Formula, Symmetry, Case, Functional, Result, experimental value
PdAlF₇, P2₁/c, -, r2SCAN+rVV10, density ρ 4.37 g/cc; E_compound − E_competing phases 36 meV/atom; cohesive energy 4.07 eV/atom, -
BaSc₄Os₂Sn, Cmcm, -, r2SCAN+rVV10, density ρ 7.18 g/cc; E_compound − E_competing phases -11 meV/atom; cohesive energy 5.48 eV/atom; D(EF) 0.43 per eV per atom, -
K₂Sn₂S₅, C2/c, -, r2SCAN, density ρ 3.27 g/cc; E_compound − E_competing phases -20 meV/atom; cohesive energy 3.47 eV/atom, "density 3.35 g/cm³ (monoclinic, calculated from the measured cell, X-ray)"
alpha-GaO(OH), Pnma, -, vdW-DF3-opt2, density ρ 5.11 g/cc; E_compound − E_competing phases -17 meV/atom, density 5.2 g/cm³ (orthorhombic)
Ba₂Sc₁₂Pd₁₀CuSb₁₂S₂, Pmm2, -, r2SCAN, density ρ 6.53 g/cc; E_compound − E_competing phases 65 meV/atom; cohesive energy 4.61 eV/atom, -
Bi₂Hf₂₄Zr₁₁Ge₁₁O₉₆, P1, -, r2SCAN, density ρ 8.41 g/cc; E_compound − E_competing phases 26 meV/atom; cohesive energy 6.92 eV/atom, -
Th₃Be₂GaSi₄, P3̄m1, -, r2SCAN, density ρ 7.55 g/cc; E_compound − E_competing phases 72 meV/atom; cohesive energy 5.24 eV/atom; D(EF) 0.58 per eV per atom, -
ScN, P6₃/mmc, without spin polarization, r2SCAN+rVV10, density ρ 4.29 g/cc; cohesive energy 6.67 eV/atom, "ScN (cubic, Fm-3m): density 4.21 g/cm³ (theoretical (fully dense) density); ScN (rock-salt, Fm-3m): cohesive energy 6.7 eV per atom"
Cs₄TiO₄, P2₁/c, -, r2SCAN, density ρ 4.79 g/cc; E_compound − E_competing phases -33 meV/atom; cohesive energy 4.30 eV/atom, -
AgW₄N₆, Pmm2, -, r2SCAN, density ρ 11.37 g/cc; E_compound − E_competing phases 239 meV/atom; cohesive energy 6.04 eV/atom; D(EF) 0.24 per eV per atom, -
Fe4Ni3Pt2, I4/mmm, -, r2SCAN, density ρ 11.76 g/cc; E_compound − E_competing phases 100 meV/atom; cohesive energy 5.02 eV/atom; D(EF) 0.71 per eV per atom, -
BiCdO₂Cl, P2₁/m, -, r2SCAN+D4, density ρ 6.91 g/cc; E_compound − E_competing phases -17 meV/atom, -
BiTe, P3̄m1, -, r2SCAN+D4, density ρ 7.91 g/cc; E_compound − E_competing phases 3 meV/atom; D(EF) 0.02 per eV per atom, "density 8.16 g/cm³ (tsumoite, measured specific gravity)"
Be₄ON₂, Fd3̄m, -, r2SCAN+rVV10, density ρ 2.75 g/cc; E_compound − E_competing phases 194 meV/atom; cohesive energy 5.57 eV/atom, -
Mn₅Ga₂Al, I4/mmm, -, r2SCAN, density ρ 6.52 g/cc; E_compound − E_competing phases 29 meV/atom; cohesive energy 3.38 eV/atom; D(EF) 0.49 per eV per atom, -
K₂Zr₃Pd₉P₇, P6̄, -, r2SCAN+rVV10, density ρ 7.35 g/cc; E_compound − E_competing phases 8 meV/atom; cohesive energy 4.87 eV/atom; D(EF) 0.42 per eV per atom, -